Computed values

Crystal & Space group & Functional & Result \\
\hline
Sr4NiSb3O12 & Im-3m & r2SCAN+U & interband ε2 (0.5 eV) 1.1; interband ε2 (0.75 eV) 0.75; interband ε2 (1 eV) 0.38; interband ε2 (1.25 eV) 0.31; interband ε2 (1.5 eV) 0.86; interband ε2 (2 eV) 1.3 \\
antimony arsenide (SbAs) & C2/m & r2SCAN+rVV10 & interband ε2 (0.5 eV) 7.7; interband ε2 (0.75 eV) 9.9; interband ε2 (1 eV) 8.7; interband ε2 (1.25 eV) 8.5; interband ε2 (1.5 eV) 12; interband ε2 (2 eV) 22 \\
ordered Mg3Ga0.5Al0.5 & Amm2 & r²SCAN & interband ε2 (3 eV) 4.4; interband ε2 (5 eV) 0.78 \\
PdInSn2 & P21/m & r²SCAN & interband ε2 (0.5 eV) 103; interband ε2 (0.75 eV) 72; interband ε2 (1 eV) 55; interband ε2 (1.25 eV) 45; interband ε2 (1.5 eV) 37; interband ε2 (2 eV) 26 \\